Calculated properties

Task: estimate the r2SCAN result for AgAu6Al2 (C2/m, monoclinic).
Answer: enthalpy of formation -0.15 eV per atom

Q: What does r2SCAN give for TaMo3 (Cmmm, orthorhombic)?
A: The enthalpy of formation is -0.13 eV per atom.

Q: What does r2SCAN+rVV10 give for Rb2MnVS4 (Fddd)?
A: The enthalpy of formation is -1.29 eV per atom.

Q: What does r2SCAN give for Cd2InPaO6 (R3, rhombohedral)?
A: The enthalpy of formation is -2.29 eV per atom.